DFT results

Compound & System & Method & Remark & Ag 5s share of the extra electron's orbital in the relaxed anion [%] & P 3s share of the extra electron's orbital in the relaxed anion [%] & Share of the extra electron's orbital in the relaxed anion that lies outside the free atoms' occupied shells [%] & Root-mean-square radius of the extra electron's orbital in the relaxed anion [Å] \\
\hline
gaseous AgCl(PMe3) & name: chloro(trimethylphosphine)silver & ωB97M-V//ωB97X-D3(BJ) & the ion is at best metastable & 70 & 4 & 16 & 2.6 \\